{"compound": "C28H32B2N8O2S4U", "space_group": "P-1", "method": "r²SCAN+rVV10", "EFG tensor eigenvalue V_zz for U [×10²¹ V/m²]": 84.7, "EFG asymmetry parameter η at the U site": 0.13, "EFG tensor eigenvalue V_zz for B [×10²¹ V/m²]": -1.82, "EFG asymmetry parameter η at the B site": 0.75, "absolute value of the nuclear quadrupole coupling constant of boron [MHz]": 1.79, "highest-frequency B NQR line [MHz]": 0.974}
{"compound": "Zr2N2S", "space_group": "No. 194", "method": "r²SCAN with spin–orbit coupling", "spin-splitting energy ΔE (VB) [meV]": 0.00, "linear spin-splitting coefficient for holes [eV Å]": 0.00, "spin splitting Δ_CB [meV]": 0.00, "k-linear conduction-band spin-splitting coefficient [eV Å]": 0.00}
{"compound": "Ba12V4O19", "space_group": "C2/m", "method": "r²SCAN+U", "ρ [g cm⁻³]": 5.70}
{"compound": "C15H10MnO7", "space_group": "No. 15", "method": "r²SCAN with spin–orbit coupling", "magneto-crystalline anisotropy energy density K_MCA [MJ/m³]": 0.012, "magnetocrystalline energy [meV per magnetic atom]": 0.025}